Calculated properties

V_O in an m-HfO2(010) stack with W(110) electrodes on both sides and 5.6 excess O/nm², 7.3 Å from the electrode's outer plane at interface 2, in the monoclinic HfO2, at a site bonded to 3 Hf, 9.4×10¹³ per cm²
functional: hybrid DFT (HSE06)
remark: one site in one model; another charge is nearly as low
charge state at the electrode Fermi level: 1 e
number of electrons transferred from the defect to the electrode (Bader): 0.40
minimum Hf-Hf distance across the vacant site: 3.44 angstrom

surface reaction Al(CH3)3Cl(ads) + RuCl3(ads) → Al(CH3)2Cl(ads) + Ru(CH3)Cl3(ads) on Ru(0001)
functional: harmonic transition-state theory on r2SCAN+rVV10//rev-vdW-DF2
remark: the same calculation in rev-vdW-DF2 missed its lab check on barriers; the barrier may be far too high, as the path may not begin at the reactant's lowest pose; the path may not begin at the reactant's pose; only an estimate, as no saddle converged
lg(k_rev/s⁻¹) at 300 °C, site-normalised, unit coverages: -0.3

amorphous indium zinc oxide with an atomic In:Zn ratio of 5:1, O atom (bonded to 4 In; 3.57 Å from the defect) at interstitial H (charge -1; as H on metal; nearest metals In at 1.9 Å, In at 2.3 Å, Zn at 2.6 Å, Zn at 2.9 Å and In at 3.2 Å)
functional: DFT (r2SCAN)
remark: not checked against measurements; a learned potential made the glass; usually not the lowest form at this charge; without the cell's charged background, about 0.2 eV higher per unit of positive charge; with the core hole its sign may differ
initial-state contribution to the O 1s binding energy shift from the average over O atoms in the defect-free film: 0.18 eV
ΔE_B(O 1s, initial state) with respect to the same site in the defect-free cell: -0.20 eV

solid Ru(C9H12)(C10H8) (C9H12 has SMILES C1=CC2CC=CC(C1)C2, C10H8 has SMILES c1ccc2ccccc2c1), molecular crystal, space group P-1, 2 formula units per primitive cell
functional: r2SCAN+rVV10//rev-vdW-DF2
remark: the same calculation in rev-vdW-DF2 missed its lab check on differences between like compounds; melting and decomposition are ignored
decadic logarithm of the saturation pressure p_sat in Pa at 25 °C: -5.4
decadic logarithm of the saturation pressure p_sat in Pa at 100 °C: -1.1
decadic logarithm of the saturation pressure p_sat in Pa at 150 °C: 1.0
decadic logarithm of the saturation pressure p_sat in Pa at 200 °C: 2.5
sublimation temperature T_sub at a vapour pressure of 1 mmHg: 459 K

gas-phase reaction Si2H6 → SiH4 + SiH2
functional: optB88-vdW//ωB97M-V
remark: the same calculation in ωB97M-V missed its lab check on main-group barriers; the saddle lies below the separated products
ΔH‡ at 298 K for one step: 165.2 kJ mol⁻¹

amorphous multicomponent oxide with In, Ga and Zn cations in a mole ratio of 2:1:1, In atom (with a share of the trapped electrons; neighbours O at 2.09, 2.13, 2.21 and 2.22 Å; nearest metal In at 2.84 Å; 2.54 Å from the defect) at interstitial H (charge -1; as a hydroxyl; nearest metals Ga at 2.4 Å, In at 2.5 Å, In at 2.6 Å, Zn at 2.7 Å and In at 3.0 Å)
functional: HSE06 on r2SCAN geometries
remark: such values missed their lab check, which had only other elements; a learned potential made the glass; it may ionize in a larger cell; metals trap two of the electrons, and in HSE06 such forms are almost never as stable as charge +1
QCC C_Q for In-115: 221 MHz
EFG asymmetry parameter η: 0.69

wurtzite AlN (space group P63mc, #186), Cd-on-Al substitution, charge -1, no free-carrier scattering, 1e20 defects/cm³
functional: r2SCAN + T-matrix and Boltzmann transport
remark: this method missed its lab check on dopants that give free carriers
average phonon-defect relaxation rate 1/τ at 2 THz, mass mismatch only: 1.6 ns⁻¹
average phonon-defect relaxation rate 1/τ at 3 THz, mass mismatch only: 13 ns⁻¹
average phonon-defect relaxation rate 1/τ at 4 THz, mass mismatch only: 110 ns⁻¹
average phonon-defect relaxation rate 1/τ at 6 THz, mass mismatch only: 160 ns⁻¹
average phonon-defect relaxation rate 1/τ at 8 THz, mass mismatch only: 59 ns⁻¹
average phonon-defect relaxation rate 1/τ at 12 THz, mass mismatch only: 68 ns⁻¹

HF2⁻-induced splitting of Si(NH2)3-CH2SiH3 (SiCN model cluster) at its Si–C bond under aqueous conditions, 3 further explicit waters, etchant at 1 mol/L, associative path
functional: LC-ωPBE-D3(BJ)/SMD//B3LYP-D4
remark: this method missed its lab check; the change with temperature is unreliable; probably overstates the barrier, as another protonated group would leave first
base-10 logarithm of the per-bond Eyring rate in s⁻¹ at 80 °C and an etchant concentration of 1 mol L⁻¹: -6.7

amorphous In2O3, In atom (bonded to 5 O; 3.80 Å from the defect) at interstitial H (charge +1; as a hydroxyl; nearest metals In at 2.7 Å, In at 2.7 Å, In at 2.8 Å, In at 3.1 Å and In at 3.3 Å)
functional: LAK on r2SCAN geometries
remark: such values missed their lab check, which had only other elements; a learned potential made the glass; includes a lasting rearrangement of the glass
QCC C_Q for In-115: -114 MHz

amorphous multicomponent oxide with In, Ga and Zn cations in a mole ratio of 1:2:1, Ga atom (neighbours O at 1.82, 1.83 and 1.87 Å; nearest metal Ga at 2.95 Å; 1.88 Å from the defect) at an O vacancy (charge +1; the missing O was bonded to 3 Ga; nearest metals Ga at 1.7 Å, Ga at 1.9 Å, Ga at 2.6 Å, Ga at 3.4 Å and Zn at 3.4 Å)
functional: LAK on r2SCAN geometries
remark: not checked against measurements; a learned potential made the glass; the isotropic part lacks core polarization; this form is never the stable one in HSE06
⁶⁹Ga isotropic hyperfine coupling constant: 988 MHz
⁶⁹Ga hyperfine tensor eigenvalue closest to zero: 932 MHz
intermediate-magnitude principal value of the ⁶⁹Ga hyperfine tensor: 934 MHz
largest-magnitude principal component of the gallium-69 hyperfine interaction: 1097 MHz

InF3(01-12), reaction In(Me2amd)2* + F* → In vacancy + InF(Me2amd)2(g) (Me2amd = N,N'-dimethylacetamidinate) at a top In atom (originally bonded to 6 F), 1.17 nm² cell
functional: r2SCAN+rVV10
remark: not checked against measurements; a state may be metastable
desorption energy (E_des) of the etch product: 4.05 eV

wurtzite AlN co-doped with Mg (16.7% of cation sites) and Ta (8.33% of cation sites), (0001) film at -1% biaxial strain, one quasi-random Al36Mg8Ta4N48 cell
functional: DFT (r2SCAN)
remark: the same calculation in r2SCAN+rVV10 missed its lab check
ε∞ (E ⊥ c): 4.53
high-frequency dielectric constant parallel to the c axis: 4.79